Calculated properties

formula & space group & case & functional & calculated band gap Eg [eV] & experiment \\
\hline
Rh2Cu3 & I4/mmm & - & HISS & 0.00 & - \\
Bi₂GeO₅ & Cmc2₁, #36 & (001) in-plane biaxial strain of +1% & HISS & 4.41 & Bi2GeO5 (orthorhombic, Cmc21): optical gap = 3.35 eV (powder, nanostructure, from absorption edge near 370 nm, nanosheet microflowers, UV-vis diffuse reflectance) \\
Al₂ZnSc₃ & P4/mmm, #123 & - & BEEF-vdW & 0.00 & - \\
W2NiAl3 & R-3m & -4.5% uniaxial strain along [0001], other dimensions held & PBEsol & 0.00 & - \\
Bi₂O₂S & Pnnm, #58 & - & r2SCAN & 1.22 & - \\
EuMg₂As₂ & P3̄m1, #164 & - & r2SCAN & 0.00 & - \\
AlWTa₂ & P4/mmm, #123 & - & PBEsol & 0.00 & - \\
BeCu2I4 & I-42m & - & HSE06 & 3.72 & - \\
Ca2PtSe & P4/mmm & - & DD-RSH-CAM & 1.67 & - \\
VTlK₂Se₄ & I4̄2m, #121 & uniaxial strain ∥ [001]: +1% & DD-PBE0 & 2.45 & - \\
Hf2SnS2Se4 & P3m1 & +2% uniaxial strain along [11-20] & rVV10 & 0.30 & - \\
Zn₆AuPdIr₄ & I4/mmm, #139 & - & HSEsol & 0.00 & - \\